HISS predicts that Sc2ZnAl3 (R-3m) (remark: without LO-TO splitting) has a highest Γ-point phonon frequency of 445 cm-1.

HISS predicts that Sr2Sc2O5 (C2/m) (remark: without LO-TO splitting) has a highest Γ-point phonon frequency of 629 cm-1.

DFT-PBEsol predicts that BGaIn2P4 (Pmm2, #25) (remark: without LO-TO splitting) has a highest Γ-point phonon frequency of 619 cm-1.

DFT-PBEsol gives BBr2O3RbZn2 (R32, #155) (remark: without LO-TO splitting) a highest Γ-point phonon frequency of 1245 cm-1.

DFT-r2SCAN predicts that BBaO3Rb (C2/m, #12) (remark: without LO-TO splitting) has a highest Γ-point phonon frequency of 1255 cm-1.

PET-OMat-S (machine-learned potential) gives Ge3RuSr (I4mm, #107) (remark: without LO-TO splitting) a highest Γ-point phonon frequency of 244 cm-1.

DFT-PBEsol gives Ge3Y (Cmcm, #63) (-1% uniaxial strain along [010]) (remark: without LO-TO splitting) a highest Γ-point phonon frequency of 257 cm-1.

SevenNet-l3i5+D3(BJ) (machine-learned potential) gives CaClI (C2/m, #12) (+3% uniaxial strain along [001], other dimensions held) (remark: without LO-TO splitting) a highest Γ-point phonon frequency of 222 cm-1.